First-principles data

Crystal	Symmetry	System	Theory	Result
AlZrHf2	Pmm2	+1.6% (010) biaxial strain	DFT (PBEsol)	longest center-to-vertex distance in the Zr coordination polyhedron 3.155 Å; out-of-plane strain normal to (010) -1.447 %
Pb2ZrTiO6	Pmm2	-	DFT (PBE)	longest center-to-vertex distance in the Zr coordination polyhedron 2.126 Å
ZrO2	Pca21	-1% biaxial strain in the (001) plane	DFT (PBEsol)	longest center-to-vertex distance in the Zr coordination polyhedron 2.236 Å; out-of-plane strain normal to (001) 0.698 %
NaLaZr2O6	Imm2	+1% uniaxial strain along [010]	DFT (PBEsol)	longest center-to-vertex distance in the Zr coordination polyhedron 2.146 Å; average Poisson strain -0.203 %